Calculated properties

Crystal  Symmetry  Theory  Colour CIELAB (L*)  Colour CIELAB (a*)  Colour CIELAB (b*)  Colour CIELAB (C*)
IrNiPtTi  Pmmm  r²SCAN  85  -1  0.00  1
GaSi2Sr2  C2/m  r²SCAN  69  -2  -2  2
CoGa10La2  I4/mmm  r²SCAN  83  0.00  6  6
InGa2Al  Pmmm  r²SCAN  95  0.00  0.00  0.00
Ba3GaO9Sb2  P-3m1  r²SCAN  27  11  -10  15
La2Pt3Ga  Fmmm  r²SCAN  72  3  -2  3
Se3SiSn  P-31m  r2SCAN+rVV10  64  -2  3  3
Al4Au3Si2Y2  Cmmm  r²SCAN  75  4  5  6